Relaxed structures from a DFT study of C on O's site next to Ge on Ga's site in Ga2O3 (C2/m); at a 3-fold site of O and a 4-fold site of Ga

They can include metastable forms, forms that only their symmetry keeps from distorting, and reference structures, such as a clean host or a free molecule. Many lattices were held, and may come from another functional. Learned potentials proposed many of the starting structures, and made any amorphous part.

A supercell with the defect (1 C, 31 Ga, 1 Ge and 47 O atoms, net moment 1 μB), relaxed in r2SCAN:
80
Lattice="-7.5171 -1.5199 5.6388 -6.1283 7.5996 -0.0022 -4.7395 -7.5996 -5.6432" pbc="T T T"
O -8.83 -3.023 -5.285
Ga -6.944 -6.078 -4.597
Ga -6.94 -3.056 -4.606
O -5.036 -6.074 -4.273
O -11.166 -1.52 -4.266
Ga -4.038 -4.552 -3.98
Ga -10.176 -3.049 -3.993
Ga -10.175 0.004 -3.98
O -7.306 -7.603 -3.439
O -7.302 -4.559 -3.435
O -7.336 -1.557 -3.371
O -9.688 -6.089 -2.218
O -9.71 -3.053 -2.217
O -3.435 -1.573 -2.223
O -9.705 -0.005 -2.207
O -9.721 3.047 -2.202
Ga -6.852 -4.59 -1.668
Ge -6.793 -1.517 -1.66
Ga -12.969 -0.01 -1.667
Ga -6.825 1.531 -1.663
Ga -12.972 -3.051 -1.643
O -11.968 -4.565 -1.364
O -5.875 -3.036 -1.405
O -11.979 -1.527 -1.353
C -5.786 -0.018 -1.363
O -11.967 1.508 -1.375
O -5.824 3.075 -1.401
Ga -10.057 -7.599 -1.052
Ga -10.061 -4.569 -1.06
Ga -10.07 -1.531 -1.068
Ga -3.876 0 -1.088
Ga -3.899 -3.036 -1.032
Ga -10.056 1.521 -1.048
O -8.171 -4.573 -0.358
O -8.141 -1.58 -0.437
O -14.296 -0.004 -0.355
O -2.036 -0.002 -0.36
O -14.291 -3.027 -0.309
O -8.197 1.548 -0.347
O -8.143 4.542 -0.34
O -10.235 -6.074 0.337
O -10.214 -3.032 0.34
O -10.207 -0.029 0.342
O -10.241 3.045 0.349
O -4.056 -1.593 0.387
O -16.349 -1.527 0.361
O -4.053 1.576 0.371
Ga -8.332 -3.059 1.04
Ga -8.327 0.031 1.037
Ga -14.465 1.516 1.042
Ga -8.335 3.041 1.044
Ga -14.468 -1.499 1.064
Ga -8.332 6.064 1.06
O -6.406 -0.009 1.331
O -12.554 -4.544 1.393
O -6.425 -3.045 1.362
O -12.556 -1.523 1.435
O -12.546 1.509 1.375
O -6.422 3.027 1.37
Ga -5.406 1.517 1.642
Ga -11.525 -3.043 1.674
Ga -5.41 -1.534 1.661
Ga -11.53 0.001 1.673
Ga -11.557 3.036 1.674
O -8.696 -4.563 2.193
O -8.667 -1.512 2.159
O -14.88 0.028 2.189
O -8.69 1.525 2.202
O -8.683 4.546 2.226
O -10.955 0.043 3.413
O -11.061 3.057 3.442
O -11.076 6.078 3.439
Ga -8.233 -1.514 3.95
Ga -8.226 1.517 3.974
Ga -14.354 3.054 3.967
O -7.225 -0.004 4.247
O -13.357 4.575 4.25
Ga -11.439 1.52 4.587
Ga -11.451 4.564 4.606
O -9.538 1.542 5.295

A supercell with the defect (1 C, 31 Ga, 1 Ge and 47 O atoms, net moment 1 μB), relaxed in HSE06:
80
Lattice="-7.5171 -1.5199 5.6388 -6.1283 7.5996 -0.0022 -4.7395 -7.5996 -5.6432" pbc="T T T"
O -8.827 -3.02 -5.276
Ga -6.943 -6.078 -4.594
Ga -6.938 -3.057 -4.606
O -5.032 -6.075 -4.276
O -11.163 -1.52 -4.273
Ga -4.045 -4.553 -3.982
Ga -10.181 -3.047 -3.994
Ga -10.181 0.003 -3.983
O -7.283 -7.603 -3.437
O -7.28 -4.559 -3.433
O -7.313 -1.556 -3.367
O -9.714 -6.088 -2.221
O -9.734 -3.052 -2.218
O -3.457 -1.577 -2.227
O -9.728 -0.004 -2.21
O -9.744 3.046 -2.204
Ga -6.848 -4.589 -1.666
Ge -6.792 -1.521 -1.657
Ga -12.963 -0.009 -1.665
Ga -6.82 1.531 -1.66
Ga -12.964 -3.05 -1.639
O -11.972 -4.565 -1.357
O -5.882 -3.035 -1.402
O -11.983 -1.526 -1.352
C -5.788 -0.022 -1.352
O -11.973 1.51 -1.371
O -5.828 3.074 -1.397
Ga -10.06 -7.599 -1.055
Ga -10.064 -4.57 -1.061
Ga -10.073 -1.531 -1.07
Ga -3.876 -0.001 -1.094
Ga -3.898 -3.036 -1.031
Ga -10.058 1.522 -1.05
O -8.141 -1.583 -0.451
O -8.174 -4.575 -0.367
O -14.299 -0.004 -0.366
O -2.043 -0.001 -0.372
O -8.2 1.547 -0.354
O -14.292 -3.027 -0.318
O -8.144 4.54 -0.349
O -10.233 -6.074 0.347
O -10.212 -3.031 0.35
O -4.052 -1.602 0.4
O -16.346 -1.527 0.371
O -10.203 -0.03 0.351
O -4.05 1.582 0.383
O -10.237 3.044 0.359
Ga -8.33 -3.059 1.043
Ga -8.326 0.034 1.044
Ga -14.462 1.517 1.044
Ga -8.33 3.042 1.045
Ga -14.464 -1.498 1.064
Ga -8.332 6.062 1.066
O -6.402 -0.008 1.33
O -12.55 -4.545 1.387
O -6.422 -3.046 1.356
O -12.55 -1.523 1.427
O -12.54 1.51 1.368
O -6.416 3.029 1.364
Ga -5.412 1.519 1.638
Ga -11.532 -3.044 1.67
Ga -5.418 -1.534 1.657
Ga -11.537 0.002 1.669
Ga -11.561 3.037 1.67
O -8.672 -4.563 2.196
O -8.645 -1.512 2.161
O -14.852 0.027 2.189
O -8.666 1.527 2.206
O -8.658 4.543 2.23
O -10.977 0.046 3.408
O -11.086 3.058 3.44
O -11.102 6.078 3.436
Ga -8.227 -1.514 3.953
Ga -8.219 1.519 3.979
Ga -14.347 3.053 3.971
O -7.231 -0.004 4.255
O -13.363 4.576 4.254
Ga -11.442 1.519 4.586
Ga -11.453 4.564 4.603
O -9.54 1.545 5.286

A supercell with the defect (1 C, 31 Ga, 1 Ge and 47 O atoms, net moment 1 μB), relaxed in PBEsol:
80
Lattice="-7.5171 -1.5199 5.6388 -6.1283 7.5996 -0.0022 -4.7395 -7.5996 -5.6432" pbc="T T T"
O -8.83 -3.022 -5.287
Ga -6.942 -6.077 -4.594
Ga -6.938 -3.055 -4.604
O -5.033 -6.074 -4.274
O -11.164 -1.521 -4.264
Ga -4.039 -4.552 -3.98
Ga -10.175 -3.049 -3.991
Ga -10.176 0.004 -3.98
O -7.311 -7.603 -3.439
O -7.309 -4.558 -3.436
O -7.346 -1.555 -3.374
O -9.684 -6.09 -2.22
O -9.705 -3.053 -2.216
O -3.423 -1.575 -2.222
O -9.701 -0.005 -2.208
O -9.716 3.046 -2.203
Ga -6.854 -4.59 -1.67
Ge -6.79 -1.514 -1.659
Ga -12.969 -0.009 -1.668
Ga -6.821 1.53 -1.664
Ga -12.971 -3.051 -1.643
O -11.972 -4.567 -1.364
O -5.874 -3.04 -1.404
C -5.781 -0.015 -1.356
O -11.971 1.509 -1.376
O -5.825 3.075 -1.403
O -11.984 -1.527 -1.35
Ga -10.059 -7.599 -1.055
Ga -10.065 -4.57 -1.062
Ga -10.074 -1.531 -1.071
Ga -3.875 -0.001 -1.089
Ga -10.058 1.521 -1.051
Ga -3.897 -3.036 -1.034
O -8.172 -4.573 -0.357
O -8.145 -1.577 -0.432
O -14.296 -0.004 -0.354
O -2.037 -0.002 -0.359
O -14.291 -3.026 -0.308
O -8.196 1.547 -0.35
O -8.141 4.541 -0.339
O -10.236 -6.074 0.335
O -10.217 -3.032 0.341
O -10.21 -0.028 0.341
O -10.241 3.044 0.348
O -4.054 -1.595 0.387
O -16.35 -1.526 0.359
O -4.052 1.577 0.371
Ga -8.333 -3.059 1.044
Ga -8.327 0.028 1.035
Ga -14.463 1.516 1.045
Ga -8.332 3.04 1.045
Ga -14.468 -1.498 1.068
Ga -8.331 6.063 1.065
O -6.4 -0.009 1.316
O -12.552 -4.543 1.395
O -6.425 -3.046 1.362
O -12.555 -1.522 1.447
O -12.543 1.509 1.376
O -6.419 3.028 1.369
Ga -5.407 1.518 1.641
Ga -11.526 -3.043 1.679
Ga -5.411 -1.535 1.659
Ga -11.529 0.003 1.678
Ga -11.557 3.036 1.674
O -8.703 -4.564 2.193
O -8.674 -1.512 2.159
O -14.887 0.028 2.19
O -8.693 1.524 2.199
O -8.689 4.544 2.227
O -10.942 0.046 3.415
O -11.055 3.058 3.441
O -11.072 6.079 3.437
Ga -8.234 -1.515 3.949
Ga -8.227 1.517 3.971
Ga -14.353 3.054 3.966
O -7.228 -0.004 4.242
O -13.359 4.576 4.249
Ga -11.44 1.52 4.586
Ga -11.452 4.564 4.601
O -9.537 1.542 5.296

A supercell with the defect (1 C, 31 Ga, 1 Ge and 47 O atoms, net moment 1 μB), relaxed in RPBE:
80
Lattice="-7.5171 -1.5199 5.6388 -6.1283 7.5996 -0.0022 -4.7395 -7.5996 -5.6432" pbc="T T T"
O -8.84 -3.023 -5.298
Ga -6.951 -6.078 -4.588
Ga -6.946 -3.054 -4.596
O -5.041 -6.072 -4.261
O -11.172 -1.521 -4.248
Ga -4.032 -4.55 -3.978
Ga -10.17 -3.05 -3.988
Ga -10.172 0.005 -3.977
O -7.361 -7.602 -3.433
O -7.36 -4.557 -3.43
O -7.39 -1.555 -3.364
O -9.635 -6.09 -2.224
O -9.657 -3.054 -2.221
O -3.377 -1.571 -2.225
O -9.654 -0.005 -2.214
O -9.668 3.048 -2.209
Ga -6.861 -4.589 -1.673
Ge -6.793 -1.511 -1.663
Ga -12.976 -0.009 -1.67
Ga -6.823 1.527 -1.668
Ga -12.98 -3.052 -1.646
O -11.966 -4.567 -1.378
O -5.869 -3.037 -1.414
O -11.978 -1.528 -1.364
C -5.773 -0.015 -1.386
O -11.963 1.51 -1.391
O -5.818 3.075 -1.415
Ga -10.05 -7.6 -1.06
Ga -10.057 -4.57 -1.069
Ga -10.066 -1.531 -1.08
Ga -3.873 -0.001 -1.092
Ga -10.048 1.521 -1.059
Ga -3.892 -3.034 -1.042
O -8.13 -1.572 -0.42
O -8.161 -4.573 -0.344
O -14.282 -3.025 -0.294
O -14.286 -0.004 -0.339
O -2.025 -0.003 -0.344
O -8.183 1.546 -0.341
O -8.132 4.543 -0.325
O -10.246 -6.075 0.323
O -10.227 -3.032 0.329
O -16.36 -1.527 0.348
O -10.22 -0.028 0.328
O -10.251 3.045 0.335
O -4.067 -1.586 0.371
O -4.065 1.571 0.356
Ga -8.332 0.026 1.036
Ga -8.34 -3.061 1.05
Ga -14.478 -1.498 1.08
Ga -14.47 1.514 1.053
Ga -8.341 3.041 1.053
Ga -8.34 6.065 1.071
O -6.407 -0.01 1.33
O -12.559 -4.541 1.412
O -6.43 -3.046 1.377
O -12.549 1.507 1.389
O -6.427 3.026 1.385
O -12.562 -1.52 1.459
Ga -5.401 1.516 1.646
Ga -11.519 -3.04 1.684
Ga -5.405 -1.535 1.665
Ga -11.52 0.002 1.683
Ga -11.55 3.035 1.678
O -8.749 -4.567 2.199
O -8.719 -1.513 2.162
O -14.939 0.028 2.198
O -8.74 1.523 2.201
O -8.739 4.546 2.231
O -10.897 0.043 3.411
O -11.004 3.057 3.436
O -11.021 6.078 3.433
Ga -8.243 -1.515 3.946
Ga -8.234 1.515 3.966
Ga -14.36 3.054 3.964
O -7.219 -0.006 4.225
O -13.352 4.576 4.236
Ga -11.432 1.519 4.578
Ga -11.443 4.564 4.594
O -9.526 1.541 5.308
